First-principles data

r2SCAN molecular dynamics gives the recoil ejection of Si from the surface of reorganized amorphous Si3N4 network with fluorine and NH present (Si sitting 1.73 Å below the top atom, 4-fold coordinated to substrate N, kicked straight out along the normal, lateral cell area 1.16 nm², 0 K) (remark: not checked against measurements; it probably has to squeeze past another atom; a learned potential made the glass; from the kinematics of one elastic head-on hit from behind, so not a sputtering threshold) a minimum He ion energy to give the threshold recoil of 41.1 eV, a minimum Ne ion energy to give the threshold recoil of 18.5 eV, a minimum Ar ion energy to give the threshold recoil of 18.5 eV, a minimum Kr ion energy to give the threshold recoil of 23.9 eV, a minimum Xe ion energy to give the threshold recoil of 30.9 eV and a minimum electron energy to give the threshold recoil of 193 keV. DFT (PBEsol) gives wurtzite GaN with Mg on 18.8% of the cation sites and compensating vacancies on 6.25% of the N sites (stress-free, one quasi-random Ga39Mg9N45 cell, lowest unconstrained path found for polarization reversal in 48 formula units) (remark: not checked against measurements) a switching barrier of 78.9 meV per formula unit. r2SCAN meta-GGA predicts that nitrogen grain-boundary diffusion along the CSL Σ5 (310)[001] symmetric tilt boundary in face-centred cubic rhodium (remark: this method missed its lab check) has a segregation energy from its most stable site in bulk Rh (negative if bound) of -1.34 eV. PBEsol ΔSCF on HSE06 geometries predicts that an N atom (bonded to 2 Si at 1.63 to 1.65 Å with an angle of 118°; 2.8 Å from the defect's centre; 3.5 Å into the amorphous Si3N4 from the interface at the Ga face (0001) of GaN) at an N vacancy (charge 0; spin moment 1 μB; 5.1 Å into the amorphous Si3N4 from the interface at the Ga face (0001) of GaN) in a stack of Si3N4/GaN (polar faces) (remark: atoms' shifts narrowly missed their lab check; one small model of the interface; the mean of any spin-split line; includes a wider rearrangement of the stack; atoms move off their sites; a lower structure may be missing; includes this model's interface dipole) has a core-level N 1s binding-energy shift (relative to the mean line inside the GaN without the defect) of -1.78 eV. r2SCAN meta-GGA gives TiB2 (titanium diboride) (space group P6/mmm, No. 191) (AlB2 prototype, [0001] tensile loading, all other stresses zero) a transverse strain (along [2-1-10], at 15% tensile strain) of -1.3 %, a transverse strain (along [2-1-10], at 17.5% tensile strain) of -1.5 %, a transverse strain (along [2-1-10], at 20% tensile strain) of -1.6 %, a transverse strain (along [2-1-10], at 22.5% tensile strain) of -1.8 % and a transverse strain (along [2-1-10], at 25% tensile strain) of -1.8 %. r2SCAN+rVV10 on rev-vdW-DF2 geometries predicts that an ordered monolayer of the carboxylic acid C7HF5O2 (R-COOH → RCOO* + H*, R = pentafluorophenyl, H* on a surface anion) on bare GaN(10-10) (2.43 molecules per nm², 2 per cell) (remark: not checked against measurements) has a reaction energy per molecule (from the uncoated surface and the gas, negative if favourable) of -4.17 eV. ωB97M-V/SMD//B3LYP-D4 predicts that the Si-Si bond-breaking attack of HF2⁻(aq) on the Si(SiH3)(OH)2-SiH3 cluster model of silicon (microsolvated by 4 extra waters, 1 mol/L etchant, associative route) (remark: this method missed its lab check) has an electronic energy of the reactant complex relative to the separated reactants of -49.4 kJ/mol, an electronic energy of the first transition state relative to the separated reactants (Si-F forms and H transfer) of -11.9 kJ/mol, an electronic energy of the first intermediate relative to the separated reactants (adduct) of -43.4 kJ/mol, an electronic energy of the second transition state relative to the separated reactants (2 H transfers) of -14.6 kJ/mol, an electronic energy of the second intermediate relative to the separated reactants (adduct) of -29.0 kJ/mol and an electronic energy of the third transition state relative to the separated reactants (Si-Si breaks) of -11.7 kJ/mol. r2SCAN+rVV10 gives Al/P-codoped HfO2 in the antipolar Pbca phase, 9.38 cation% Al and 9.38 cation% P (fully relaxed, single Hf26Al3P3O64 SQS) a volume per cation site of 32.59 Å³. RPBE//rev-vdW-DF2 gives the reaction CH2N* → HCN* + H* on Pt(111) (remark: not checked against measurements) a reaction energy (each species adsorbed separately) of 0.01 eV. r2SCAN meta-GGA predicts that an In atom (with a share of the trapped electrons; neighbours O at 2.15, 2.23, 2.29 and 2.31 Å; nearest metal Zn at 2.72 Å; 1.51 Å from the defect) at an O vacancy (charge 0; the missing O was bonded to 2 In and 2 Zn; nearest metals In at 1.5 Å, Zn at 1.8 Å, Zn at 2.2 Å, Ga at 3.0 Å and In at 3.1 Å) in a-InGaZnO (In:Ga:Zn = 1:1:4) (remark: a learned potential made the glass) has a gain of s electrons in the atom's sphere (relative to the same atom without the defect) of 0.13. DD-PBE0 gives F on O's site in amorphous InGaZnO4 (cooled at 3 K/ps) (remark: a learned potential made the glass; not checked against measurements; some of the neutral vacancies are shallow in r2SCAN, and may ionise in a larger cell) a standard deviation over sites of the Fermi level, counted upwards from the conduction band minimum, at which the ion takes two electrons and parts into a neutral O vacancy and a distant ion (charge +1) of 0.21 eV. HSE06 on r2SCAN+rVV10 geometries gives wurtzite-structure AlN containing 4.17 at.% calcium and 4.17 at.% tin relative to total cations (fully relaxed, single Al44Ca2Sn2N48 SQS) (remark: this method missed its lab check) a theoretical band gap (counting any defect levels) of 4.38 eV. ωB97M-V/SMD//B3LYP-D4 predicts that the cleavage of the Zn–O bond of the Zn(OH)(H2O)2–OIn(OH)2(H2O) cluster by HF in aqueous solution (model of In, Ga, Zn or Sn oxide, e.g. IGZO or ITO) (3 additional explicit H₂O, etchant at 1 mol L⁻¹, path starting with binding of the new group at the metal center) (remark: this method missed its lab check; the change with temperature is unreliable; the metal has fewer neighbors than in many solids, so may react far more easily than its film; the metal may hold too few waters; ωB97M-V's barriers on metals are below measured ones; forms with a further bridge, which can be much lower, were left out) has a Gibbs energy barrier at 80 °C (largest rise from the reactants or any minimum reached first) of 36.4 kJ/mol. harmonic transition-state theory on rev-vdW-DF2 gives the formation of Al(CH3)2* and Cl* from Al(CH3)2Cl* on the Al/Sc-terminated Al3Sc(111) slab at an initial coverage of 10.3 Sc* per nm² (cell cross-section 1.16 nm^2) (remark: this method missed its lab check on clean surfaces' barriers; the surface itself rearranges; the program warned about an electronic state; an adsorbed state may be short-lived; it may split as it lands; no saddle was found on the path; may be too fast, as any rise to the separated fragments isn't counted) a log10 of the forward rate constant in s⁻¹ (200 °C) of 12.3, a log10 of the forward rate constant in s⁻¹ (300 °C) of 12.7 and a log10 of the forward rate constant in s⁻¹ (400 °C) of 12.9. HSE06+D3(BJ)//r2SCAN+rVV10 gives a single Mn adatom on monolayer MoSe2 (unreacted with the surface) (remark: the same calculation in r2SCAN+rVV10 missed its lab check) a binding energy against the free atom (positive if bound) of 0.80 eV. r2SCAN ΔSCF on r2SCAN+rVV10 geometries gives an N atom (in C6H18N3Sn; bonded to 2 C and Sn, and to Ge of the surface; one of 2 alike) of the adsorbed product of the step Sn(NMe2)4 → Sn(NMe2)3* + NMe2* on bare (100)-oriented germanium surface with asymmetric dimers in a primitive (2×2) pattern (θ = 0.78 nm⁻²) (remark: its lab check passed, but had no case like this; the product may have lower forms) a core-level N 1s binding energy (from the vacuum level of the adsorbate-free surface, calibrated to one measured line) of 404.03 eV. rev-vdW-DF2 predicts that the reaction ZrCp2Cl* → ZrCp2* + Cl* on Al-terminated D023-ZrAl3(110) (remark: the barrier may be far too high, as the path may not begin at the reactant's lowest pose) has a Zr-Cl distance in the transition state (breaking bond) of 3.62 Å, a magnitude of the transition state's imaginary frequency (rigid slab) of 69 cm-1, a net Bader charge on the adsorbate in the transition state of -0.64 e and a zero-point correction to the forward barrier of -0.04 eV. r2SCAN+rVV10 gives a surface O atom (bonded to H and 3 Zn; donating an H bond to O; 1.8 Å below the adsorbate-free surface's top heavy atom) beside reacted acetylacetone (enol) (split into C5H7O2 (on Zn) and H (on O)) on fluorinated hexagonal (wurtzite) ZnO(10-10) with a surface F density of 11.9 nm⁻² (θ = 0.75 nm⁻²) (remark: the surface is metastable, as it has a lower form; other products may be lower) a bond length O-H of 1.02 Å, a shortest bond length O-Zn of 1.96 Å, a longest bond length O-Zn of 2.05 Å and a hydrogen-bond length from H to its acceptor (donated to O) of 1.51 Å. PBE0-D3(BJ)//ωB97X-D3(BJ) predicts that the post-reaction complex for the gas-phase ligand metathesis GaH2(CH3) + AlH3 → GaH3 + AlH2(CH3) (total electron spin 0) (remark: not checked against measurements) has an enthalpy at 298 K relative to the separated reactants of -147.7 kJ/mol. optB88-vdW//rev-vdW-DF2 predicts that BH2 adsorbed on Ru(10-15) precovered with 2.4 Me-amd per nm² (1.69 nm² cell, Me-amd: N,N'-dimethylacetamidinate) (remark: the same calculation in rev-vdW-DF2 missed its lab check on clean surfaces) has a formation energy (against BH3(g) and H2(g)) of -2.13 eV. HSE06 on r2SCAN geometries predicts that an In atom (bonded to 5 O; to 6 O without the defect; 2.52 Å from the defect) at an O vacancy (charge +2; the missing O was bonded to 1 In and 2 Ga; nearest metals Ga at 1.7 Å, Ga at 2.3 Å, In at 2.5 Å, Ga at 3.0 Å and Ga at 3.2 Å) in amorphous In-Ga mixed oxide with a molar In-to-Ga ratio of 1:5 (remark: such values missed their lab check, which had only other elements; a learned potential made the glass) has a quadrupole coupling C_Q of ¹¹⁵In of 268 MHz. B3LYP-D4/C-PCM predicts that the second transition state in the aqueous oxidation of the Si-Ge bond of Si(OH)2-Ge on an edge of a ten-atom cage cut from silicon and capped with H, as on a (100) face, with Si elsewhere (a cluster model of SiGe) by H2O2 (3 further explicit waters, etchant at 1 mol/L, multistep oxidation; at this point: 2 H transfers) has a Si-Ge distance (bond to the leaving group) of 2.460 Å and a magnitude of the imaginary frequency of 512 cm-1. r2SCAN+rVV10 on rev-vdW-DF2 geometries predicts that an ordered monolayer of the alcohol C4H10O (R-OH → RO* + ½ H2, R = butyl) on adsorbate-free Ni(111) surface (surface density 5.5 molecules per nm², 2 in each cell) (remark: this kind of calculation missed its lab check; such changes were mostly too negative) has a change in work function on coating of -1.94 eV. r2SCAN meta-GGA gives polar orthorhombic ZrO2 (space group 29) with cation-site La at 6.25% and compensating O vacancies on 1.56% of the O sublattice (+1% biaxially strained (001) film, disorder represented by a single Zr30La2O63 SQS, concerted polarization flip via Pbcm as the oxygens pass between cations from one side of their plane to the other) (remark: not checked against measurements) a switching barrier of 143.9 meV per formula unit, an energy of the reversed state relative to the start, with the dopants left in place of 6.0 meV per formula unit and a spontaneous polarization (half the charge switched along c) of 68.7 μC/cm².